First-principles data

Formula	Space group	Theory	Magnetization M [μB per atom]
B<sub>2</sub>CuO<sub>4</sub>	No. 122	r2SCAN	0.00
LaPdSi	P63/mmc	r2SCAN	0.00